{"compound": "pre-reactive complex for WCl5 + cyclo-(CH2SiH2CH2SiH2) → W(CH2SiH2CH2SiH2Cl)Cl4 (gas phase)", "system": "doublet; second reactant: a molecular model of a carbosilane ring of two Si; surface modeled: a low-k organosilicate", "method": "ωB97X-D3(BJ)", "sum of atomic spin populations over the first reactant": 0.99}
{"compound": "transition state for gas-phase addition of NH3 to MoO2I2 to form Mo(NH2O)(OH)I2", "system": "step 1 of 2 along the triplet reaction coordinate", "method": "ωB97X-D3(BJ)", "sum of atomic spin populations over the first reactant": 1.69}